DFT results

Calculations on Sn3IrF3 (Im-3) with r2SCAN+rVV10 yield a net spin moment of 0.00 μ_B/atom. With r2SCAN+rVV10, we obtain for In3Sn2Mo2S4 (R-3m) a net spin moment of 0.00 μ_B/atom. With DFT (r2SCAN), we obtain for KNiPb4 (I4/mcm) a net spin moment of 0.00 μ_B/atom. With DFT (r2SCAN), we obtain for BaYbMg3F10 (P2_1/c) a net spin moment of 0.00 μ_B/atom. Calculations on Sr2La4Bi3O4Te (P4/mmm) with DFT (r2SCAN) yield a net spin moment of 0.00 μ_B/atom. Calculations on barium disulfide (Cmce) with rev-vdW-DF2 yield a net spin moment of 0.00 μ_B/atom. With DFT (r2SCAN), we obtain for InS (Pnnm) a net spin moment of 0.00 μ_B/atom. Calculations on Rb4Hf4Ge3O16 (R3m) with r2SCANh yield a net spin moment of 0.00 μ_B/atom. With DFT (r2SCAN), we obtain for LuIr2Be2 (I4/mmm) a net spin moment of 0.00 μ_B/atom. With hybrid DFT (HSE06), we obtain for Cs2Li2HfO4 (P4_2/mcm) a net spin moment of 0.00 μ_B/atom. When CoNi3 (Fm-3m) is measured, the saturation moment per atom is 0.9 μB (extrapolated to 0 K and infinite field, magnetic induction). With DFT (r2SCAN), we obtain for L12 CoNi3 (Pm-3m) a net spin moment of 1.04 μ_B/atom. Calculations on W3B2C2 (P6_3/mmc) with DFT (r2SCAN) yield a net spin moment of 0.00 μ_B/atom. With r2SCAN+rVV10, we obtain for FeOCl-type titanium nitride bromide a net spin moment of 0.00 μ_B/atom. With DFT (r2SCAN), we obtain for BaLa3LuSi3O13 (P2_1) a net spin moment of 0.00 μ_B/atom. Calculations on HgO (P63/mmc) with r2SCAN+D4 yield a net spin moment of 0.00 μ_B/atom. Calculations on BiTe2 (C2/m) with r2SCAN+rVV10 yield a net spin moment of 0.00 μ_B/atom.